First-principles data

At the r2SCAN+rVV10 with HSE06 band edges level, CaFI on WSe2 shows a conduction band discontinuity ΔE_c (positive if higher in CaFI) of 1.73 eV.
At the r2SCAN+rVV10 with HSE06 band edges level, an orthorhombic CrB (111) contact to tetragonal CuAlS2 (101) (remark: this method failed a lab check: a barrier's change between two metals on one substrate) shows a Schottky barrier to the conduction band of 1.70 eV and a Schottky barrier to the valence band of 1.43 eV.
At the r2SCAN+rVV10 with HSE06 band edges level, P63/mmc MoS2(0001) on Fm-3m NaCl(100) shows a valence band discontinuity ΔE_v (positive if higher in MoS2) of 1.78 eV and a conduction band discontinuity ΔE_c (positive if higher in MoS2) of -3.45 eV.
According to r2SCAN+rVV10 with HSE06 band edges, a cubic TiRu (100) contact to monoclinic Ag2SiS3 (001) (remark: this method failed a lab check: a barrier's change between two metals on one substrate) has a Schottky barrier to the conduction band of -0.101 eV and a Schottky barrier to the valence band of 2.61 eV.
According to r2SCAN+rVV10 with HSE06 band edges, the pyrochlore La2Sn2O7 (100)/cubic SrTiO3 (100) heterointerface has a valence band discontinuity ΔE_v (positive if higher in La2Sn2O7) of -0.559 eV and a conduction band discontinuity ΔE_c (positive if higher in La2Sn2O7) of 0.547 eV.
According to r2SCAN+rVV10 with HSE06 band edges, the orthorhombic CaZrO3 (010)/hexagonal InN (10-10) heterointerface has a valence band discontinuity ΔE_v (positive if higher in CaZrO3) of -1.45 eV and a conduction band discontinuity ΔE_c (positive if higher in CaZrO3) of 3.50 eV.
According to r2SCAN+rVV10, hexagonal Co (0001) on a cubic PbSe (111) substrate (remark: this method failed a lab check: work of separation) has a work per unit area to separate the interface into two free surfaces of 0.750 J m⁻².
According to r2SCAN+rVV10, hexagonal LaCu2 (10-11) on an orthorhombic NiSi (001) substrate, coincidence cell 2 has a work per unit area to separate the interface into two free surfaces of 2.98 J m⁻², a shortest nearest-neighbor distance across the interface of 2.34 Å and a Φ(LaCu2) − Φ(NiSi) of -1.79 eV.
According to r2SCAN+rVV10, P41212 TeO2(110) on P-3m1 SnSe2(0001) has a work per unit area to separate the interface into two free surfaces of 0.198 J m⁻², a shortest nearest-neighbor distance across the interface of 3.34 Å and a dipole-induced potential shift at the interface of -0.0892 eV.
According to r2SCAN+rVV10, the NiAl (110)–N-terminated tungsten carbide-structured TaN (10−12) interface has a reversible work per unit area to separate the interface into two free surfaces of 2.05 J m⁻², a W_adh (upper limit 2 × metal surface energy) of 2.05 J m⁻², a Young–Dupré contact angle of 88.4 ° and a metal–substrate distance of 1.35 Å.
At the r2SCAN+rVV10 level, hexagonal MoP (0001) on a rhombohedral Sr3P2O8 (0001) substrate shows a shortest nearest-neighbor distance across the interface of 2.57 Å and a dipole-induced potential shift at the interface of 3.62 eV.
At the r2SCAN+rVV10 with HSE06 band edges level, a cubic Ir (100) contact to cubic CaS (100) (remark: this method failed a lab check: a barrier's change between two metals on one substrate) shows a Schottky barrier to the conduction band of 0.933 eV and a Schottky barrier to the valence band of 2.46 eV.
At the r2SCAN+rVV10 with HSE06 band edges level, a cubic LaPd3 (100) contact to SnSe (010) (Cmcm) (remark: this method failed a lab check: a barrier's change between two metals on one substrate) shows a Schottky barrier to the conduction band of -0.0766 eV and a Schottky barrier to the valence band of 0.566 eV.
At the r2SCAN+rVV10 level, P-3m1 Ta2C(0001) on F-43m Li2AgSb(110) shows a shortest nearest-neighbor distance across the interface of 2.79 Å and a dipole-induced potential shift at the interface of 1.41 eV.
At the r2SCAN+rVV10 level, hexagonal ZnS (0001)A [4H polytype] on a tetragonal TeO2 (110) substrate shows a work per unit area to separate the interface into two free surfaces of 0.953 J m⁻², a shortest nearest-neighbor distance across the interface of 1.89 Å and a dipole-induced potential shift at the interface of -0.0346 eV.
At the r2SCAN+rVV10 level, R-3c Ti2O3(0001) on Im-3m W(111) shows a work per unit area to separate the interface into two free surfaces of 2.76 J m⁻², a shortest nearest-neighbor distance across the interface of 2.05 Å and a Φ(Ti2O3) − Φ(W) of -0.988 eV.
At the r2SCAN+rVV10 with HSE06 band edges level, the hexagonal Na3Sb (0001)/hexagonal MoS2 (0001) heterointerface shows a valence band discontinuity ΔE_v (positive if higher in Na3Sb) of 1.04 eV and a conduction band discontinuity ΔE_c (positive if higher in Na3Sb) of 0.480 eV.
At the r2SCAN+rVV10 level, rhombohedral Zr3O (0001) on a trigonal MgCl2 (0001) substrate (remark: this method failed a lab check: work of separation) shows a work per unit area to separate the interface into two free surfaces of 0.231 J m⁻².
According to r2SCAN+rVV10 with HSE06 band edges, the hexagonal TlInS2 (10-14)/cubic Si (111) heterointerface, coincidence cell 3 has a valence band discontinuity ΔE_v (positive if higher in TlInS2) of -0.687 eV and a conduction band discontinuity ΔE_c (positive if higher in TlInS2) of -1.02 eV.
At the HSE06 level, BaGeS3 (space group P2_1/c) shows a HSE06 conduction-band complexity factor of 5.5, an effective mass m* of electrons along the axis of smallest mass from the HSE06 hybrid functional of 0.47 m_e, a m_e* (HSE06, heaviest direction) of 4.05 m_e, a smallest HSE06-calculated vertical energy difference between the electron band and the next band near the CB edge of 0.05 eV, an assured electron complexity factor (HSE06) of 5.5 and an assured electron density-of-states effective mass (HSE06) of 3.03 m_e.
At the r2SCAN+rVV10 level, face-centered cubic Pd (100) on an orthorhombic LaInO3 (100) substrate (remark: this method failed a lab check: work of separation) shows a work per unit area to separate the interface into two free surfaces of 1.76 J m⁻².
At the r2SCAN+rVV10 with HSE06 band edges level, the layered hexagonal MgMoN2 (10-12)/hexagonal WSe2 (0001) heterointerface, coincidence cell 2 shows a valence band discontinuity ΔE_v (positive if higher in MgMoN2) of 0.528 eV and a conduction band discontinuity ΔE_c (positive if higher in MgMoN2) of 0.391 eV.
According to r2SCAN+rVV10, α-CaF2 (110) on a tetragonal Ga2AsP (100) [zincblende (110)] substrate has a work per unit area to separate the interface into two free surfaces of 0.872 J m⁻², a shortest nearest-neighbor distance across the interface of 2.03 Å and a dipole-induced potential shift at the interface of -2.10 eV.
At the r2SCAN+rVV10 level, hexagonal MoP (0001) on a tetragonal CuGaTe2 (110) substrate (remark: this method failed a lab check: work of separation) shows a work per unit area to separate the interface into two free surfaces of 2.79 J m⁻².